Computed values

At the DFT-r2SCAN level, a dilute Fe solute in V3GaC in Cmcm shows a dilute heat of solution of Fe of 0.75 eV, a Fe dissolution enthalpy under solute-saturated conditions of 0.86 eV and a lattice volume change per dissolved iron atom of -1.1 Å³.
According to DFT-PBEsol, a dilute Fe solute in ZrSi2 in Cmcm has a dilute heat of solution of Fe of 1.01 eV, a Fe dissolution enthalpy under solute-saturated conditions of 2.33 eV and a lattice volume change per dissolved iron atom of -8.6 Å³.
At the DFT-r2SCAN level, a dilute Fe dopant in Hf2CoSi2 in #12 shows a dilute heat of solution of Fe of -0.34 eV, a Fe dissolution enthalpy under solute-saturated conditions of -0.01 eV and a lattice volume change per dissolved iron atom of 1.0 Å³.
According to DFT-r2SCAN, a dilute Fe dopant in Y2Ge5 in #59 has a dilute heat of solution of Fe of 1.38 eV, a Fe dissolution enthalpy under solute-saturated conditions of 1.53 eV and a lattice volume change per dissolved iron atom of 1.1 Å³.
According to DFT-r2SCAN, a dilute Fe solute in WMo in Fd-3m has a dilute heat of solution of Fe of 0.67 eV, a Fe dissolution enthalpy under solute-saturated conditions of 0.67 eV and a lattice volume change per dissolved iron atom of -2.8 Å³.
At the DFT-PBEsol level, a dilute Fe solute in Cr3Si4 in I4/mmm shows a dilute heat of solution of Fe of -0.14 eV, a Fe dissolution enthalpy under solute-saturated conditions of 0.57 eV and a lattice volume change per dissolved iron atom of -0.9 Å³.
At the DFT-PBEsol level, a dilute Fe dopant in Ru3Si in #123 shows a dilute heat of solution of Fe of 0.28 eV, a Fe dissolution enthalpy under solute-saturated conditions of 0.41 eV and a lattice volume change per dissolved iron atom of -1.0 Å³.
According to DFT-r2SCAN, a dilute Fe dopant in Ru7B3 in #186 has a dilute heat of solution of Fe of -0.11 eV, a Fe dissolution enthalpy under solute-saturated conditions of -0.11 eV and a lattice volume change per dissolved iron atom of -1.9 Å³.
At the DFT-r2SCAN level, a dilute Fe solute in Hf5MoN6 in C2/m shows a dilute heat of solution of Fe of -0.23 eV, a Fe dissolution enthalpy under solute-saturated conditions of -0.23 eV and a lattice volume change per dissolved iron atom of -2.2 Å³.
According to DFT-r2SCAN, a dilute Fe dopant in Ti4BN2 in #63 has a dilute heat of solution of Fe of 1.00 eV, a Fe dissolution enthalpy under solute-saturated conditions of 1.14 eV and a lattice volume change per dissolved iron atom of 6.5 Å³.
According to DFT-r2SCAN, a dilute Fe dopant in ordered TiGe0.5Si1.5 in #20 has a dilute heat of solution of Fe of 0.57 eV, a Fe dissolution enthalpy under solute-saturated conditions of 1.32 eV and a lattice volume change per dissolved iron atom of -5.4 Å³.
According to DFT (LDA), a dilute Fe dopant in HfTi5N5 in #12 has a dilute heat of solution of Fe of 2.32 eV, a Fe dissolution enthalpy under solute-saturated conditions of 2.58 eV and a lattice volume change per dissolved iron atom of -3.6 Å³.
According to DFT-r2SCAN, a dilute Fe solute in ScHf4N4 in I4/m has a dilute heat of solution of Fe of 1.86 eV, a Fe dissolution enthalpy under solute-saturated conditions of 2.06 eV and a lattice volume change per dissolved iron atom of -3.7 Å³.
At the DFT-r2SCAN level, a dilute Fe dopant in Ni7PdSi8 in #2 shows a dilute heat of solution of Fe of -0.60 eV, a Fe dissolution enthalpy under solute-saturated conditions of 0.04 eV and a lattice volume change per dissolved iron atom of -6.8 Å³.
At the DFT-r2SCAN level, a dilute Fe dopant in ScZrN2 in #123 shows a dilute heat of solution of Fe of 0.79 eV, a Fe dissolution enthalpy under solute-saturated conditions of 0.79 eV and a lattice volume change per dissolved iron atom of -2.2 Å³.
According to DFT-PBEsol, a dilute Fe dopant in WC-type RuB has a dilute heat of solution of Fe of 0.19 eV, a Fe dissolution enthalpy under solute-saturated conditions of 0.67 eV and a lattice volume change per dissolved iron atom of -3.4 Å³.
According to DFT-PBEsol, a dilute Fe dopant in Ta5B6 in #65 has a dilute heat of solution of Fe of 0.78 eV, a Fe dissolution enthalpy under solute-saturated conditions of 1.15 eV and a lattice volume change per dissolved iron atom of -4.4 Å³.
At the DFT-r2SCAN level, a dilute Fe dopant in Hf4InN in #10 shows a dilute heat of solution of Fe of 0.75 eV, a Fe dissolution enthalpy under solute-saturated conditions of 1.11 eV and a lattice volume change per dissolved iron atom of -5.9 Å³.